## hydroxylated α-cristobalite SiO₂(101) with 4.9 single silanols per nm², reaction O-SiH3* + H2O2 → O-SiH2(OH)* + H2O (oxidant's insertion; following O-H* + SiH3(NiPr2) → O-SiH3* + HNiPr2; the grafted Si is bonded to one O of the surface), 1.63 nm² supercell
ωB97M-V//r²SCAN+rVV10 results
remark: not checked against measurements
forward barrier from an intermediate state: 1.52 eV
ETS relative to separated reactants: 0.79 eV
reverse activation energy from an intermediate: 6.27 eV